CCo3GaMn4 [P4/nmm, No. 129] | r2SCAN meta-GGA | formation energy: -0.12 eV/atom
BeO5SrY2 [I4/mcm, No. 140] | r2SCAN meta-GGA | formation energy: -3.48 eV/atom
Hf2SnTeSe4 [P3m1] | r2SCAN+rVV10 | formation energy: -1.17 eV/atom
Na3Sn5 [I4/mmm, No. 139] | r2SCAN meta-GGA | formation energy: -0.13 eV/atom
Ir3LaRh2 [P6/mmm, No. 191] | r2SCAN meta-GGA | formation energy: -0.39 eV/atom
LuOI [P4/nmm] | r2SCAN+rVV10 | formation energy: -2.95 eV/atom
Hg2P2Se6 [C2/c, No. 15] | HSE06+D3 | formation energy: -0.20 eV/atom
BGdIr4 [P6/mmm, No. 191] | r2SCAN meta-GGA | formation energy: -0.52 eV/atom
KLa2O5V [I4/mcm, No. 140] | DFT (PBE) | formation energy: -2.70 eV/atom
CrF3 [I4132, No. 214] | r2SCAN+rVV10 | formation energy: -3.00 eV/atom [observed: CrF3 (hexagonal, R-3c): formation enthalpy -1159 kJ/mol (298 K)]
Sb3SnZr5 [Amm2, No. 38] | r2SCAN meta-GGA | formation energy: -0.76 eV/atom
FO2Ta [P4/mmm, No. 123] | r2SCAN+rVV10 | formation energy: -3.13 eV/atom
Co2I2Se [I-4m2, No. 119] | r2SCAN+rVV10 | formation energy: -0.25 eV/atom
TiFe6Ga6 [P6/mmm] | r2SCAN meta-GGA | formation energy: -0.20 eV/atom
CsLiCd2Te3 [P2221] | r2SCAN+rVV10 | formation energy: -0.86 eV/atom
B4OsV3 [Pmm2, No. 25] | DFT (PBE) | formation energy: -0.62 eV/atom
Ir2SiSnSr [P4/nmm, No. 129] | r2SCAN meta-GGA | formation energy: -0.73 eV/atom
Pb2PtI6 [P21/c] | r2SCAN+rVV10 | formation energy: -0.48 eV/atom
Cu9K2S6 [P-31m, No. 162] | r2SCAN meta-GGA | formation energy: -0.44 eV/atom
HgSe2Tl2 [Ibam, No. 72] | r2SCAN+rVV10 | formation energy: -0.30 eV/atom
La2SSn [R-3m, No. 166] | DFT (PBE) | formation energy: -1.38 eV/atom
Fe2VO4 [C2/m] | r2SCAN+U | formation energy: -1.95 eV/atom
AsKNiO4 [R-3, No. 148] | r2SCAN+U | formation energy: -1.68 eV/atom
Au3Cs3Sb2 [R-3m, No. 166] | r2SCAN meta-GGA | formation energy: -0.58 eV/atom